formula & space group & functional & result \\
\hline
CoPtTaO$_{6}$ & P4$_{2}$nm & r2SCAN+U & electron DOS effective mass 0.76 mₑ; conduction-band effective DOS at room temperature 1.7e+19 cm⁻³; energy difference between the first and second conduction bands 0.16 eV; hole effective mass m$_{h}$* 4.4 mₑ; hole density-of-states effective mass 4.7 mₑ; effective valence band density of states (300 K) 2.6e+20 cm⁻³ \\
LiMgCrO4 & Cmcm & r2SCAN+U & electron effective mass along the c axis 8.6 mₑ; electron effective mass along [010] 11 mₑ; electron effective mass m$_{e}$* along the a direction 20 mₑ \\
Ba2MgB2S6 & R-3m & r2SCAN meta-GGA & electron DOS effective mass 0.45 mₑ; conduction-band effective DOS at room temperature 7.5e+18 cm⁻³; energy difference between the first and second conduction bands 1.24 eV; hole effective mass m$_{h}$* 0.58 mₑ; hole density-of-states effective mass 0.75 mₑ; effective valence band density of states (300 K) 1.6e+19 cm⁻³ \\
Y$_{8}$Pd$_{2}$Au & C2/m & r2SCAN meta-GGA & theoretical band gap 0.0 eV \\